{"compound": "tetragonal GaSn2Bi", "space_group": "I-42d", "system": "wavelength: 555, thickness: 200", "method": "DFT-r2SCAN", "555 nm reflectivity [%]": 43, "−ε_1/ε_2 at 555 nm": 0.00, "L* colour parameter": 72.1, "a*": -1, "b* (yellowness/blueness)": -5, "chroma": 5}